DFT results

As37Ge13Sb8Te42 glass | r2SCAN with HSE06's shift (remark: a learned potential made the glass) | n at 1550 nm 4.595
As23Sb23Ge14S40 glass | r2SCAN with HSE06's shift (remark: a learned potential made the glass) | n at 1550 nm 3.163
amorphous Ge18Sb15Te51Se16 | r2SCAN with HSE06's shift (remark: a learned potential made the glass) | n at 1550 nm 4.093
amorphous Si42Sb5Te45S8 | r2SCAN with HSE06's shift (remark: a learned potential made the glass) | n at 1550 nm 3.056
Sb36Ge22S42 glass | r2SCAN with HSE06's shift (remark: a learned potential made the glass) | n at 1550 nm 3.648
amorphous Ge40Te37S23 | r2SCAN with HSE06's shift (remark: a learned potential made the glass) | n at 1550 nm 3.756
Ge40As27Te33 glass | r2SCAN with HSE06's shift (remark: a learned potential made the glass) | n at 1550 nm 4.361
amorphous As24Sb16Se60 | r2SCAN with HSE06's shift (remark: a learned potential made the glass) | n at 1550 nm 3.082
Sb25Ga11Te64 glass | r2SCAN with HSE06's shift (remark: a learned potential made the glass) | n at 1550 nm 4.516
Ge19S81 glass | r2SCAN with HSE06's shift (remark: a learned potential made the glass) | n at 1550 nm 2.037
amorphous Ge47Sb19Se34 | r2SCAN with HSE06's shift (remark: a learned potential made the glass) | n at 1550 nm 4.274
As22In17S61 glass | r2SCAN with HSE06's shift (remark: a learned potential made the glass) | n at 1550 nm 2.506